Simulation summary

compound, case, method, remark, "log10 of the net rate per site in s⁻¹ at 150 °C, for this reaction in the absence of competing ones", "log10 of the net rate per site in s⁻¹ at 250 °C, for this reaction in the absence of competing ones", "log10 of the net rate per site in s⁻¹ at 350 °C, for this reaction in the absence of competing ones", "log10 of the net rate per site in s⁻¹ at 450 °C, for this reaction in the absence of competing ones"
bare W(110) slab, "reaction CH3O3S* + H2O → MeSO3H + OH* at a full inhibitor layer of methanesulfonic acid (bound by MeSO3H → CH3SO3* + ½ H2; 6.1 per nm²), 1.48 nm² supercell, gas pressure 10 Pa", transition-state theory on r2SCAN+rVV10, this method missed its lab check on layers' densities and losses; a higher saddle may lie on the way; a lower path may exist; includes a rearrangement of the surface; the loss may only thin the layer; the top comes before the co-reactant splits, -10.3, -6.0, -4.4, -3.7